Calculated properties

B1WC predicts that CsRbOsO2F4 (Cm) (-1.5% biaxial strain in the (001) plane) has a calculated direct band gap of 2.911 eV.
rVV10 predicts that HOF (P2₁2₁2₁, #19) (remark: doubtful: two programs disagree under rVV10) has a V/N of 9.3 Å^3/atom.
GGA-PBEsol predicts that GaAl3B2As6 (P3m1) has a Debye characteristic temperature from elastic data of 407.1 K.
N12 predicts that Si6CSn4Ge (P1) (remark: doubtful: it includes the strain energy of another functional's geometry) has an alloy formation enthalpy from the C2 parent compounds Si₆CGe₅ and Si₆CSn₅ of 22.91 meV per atom.
GGA-PBEsol predicts that KLiBe₂Bi₂ (P3̄m1, #164) has a hole conductivity effective mass (directional harmonic mean) of 0.131 mₑ, a second-order elastic constant C11 of 90.82 GPa, a second-order elastic constant C12 of 20.70 GPa, a second-order elastic constant C13 of 11.44 GPa and a second-order elastic constant C33 of 46.57 GPa.
HSE gives layered perovskite Rb₂MgF₄ (ε_[100] = +3%, uniaxial) a lowest zone-center optical phonon frequency (negative if imaginary) of 78.03 cm⁻¹.
r²SCAN+rVV10 predicts that SrBi₂S₄ (R3̄m, #166) (remark: without LO-TO splitting) has a highest Γ-point phonon frequency of 270 cm⁻¹.
r²SCAN predicts that Pd₄AuSn (C2, #5) has a mass density of 12.73 g cm⁻³, an average nearest-neighbor distance of 2.792 angstrom, a cell parameter a of 8.427 angstrom, a lattice parameter b of 4.862 angstrom, a c-axis lattice parameter of 5.599 angstrom and a conventional unit cell angle β of 122.5 °.